Computed values

Crystal  Case  Method  Remark  Result
bare InP(111)A-(2×2)  reaction Ga(C2H5)3(g) → Ga(C2H5)2* + C2H5* (dissociative adsorption; Ga(C2H5)2 goes to the P atom and C2H5 to the In atom) at two bonded surface atoms (bare In and bare P), cell cross-section 1.80 nm² parallel to the surface  HSE06-D3(BJ)//r²SCAN+rVV10  r2SCAN+rVV10 missed its lab check on barriers  activation energy with respect to the adsorbed reactant 0.12 eV; ΔE‡ measured from the infinitely separated reactants -1.03 eV; reverse activation energy 0.80 eV; E_a,overall (largest energy increase from any state to a later one) 0.12 eV
α-cristobalite SiO2(101) with single silanols (one OH per surface Si) at 4.9 per nm²  reaction O-H* + O-Hf(NEtMe)3* → (O)2Hf(NEtMe)2* + HNEtMe (later ligand exchange; following O-H* + Hf(NEtMe)4 → O-Hf(NEtMe)3* + HNEtMe; the grafted Hf is bonded to one O and one OH of the surface), cell cross-section 1.63 nm² parallel to the surface  HSE06-D3(BJ)//r²SCAN+rVV10  r2SCAN+rVV10 missed its lab check on barriers  forward barrier, highest climb from a minimum to a saddle point 0.05 eV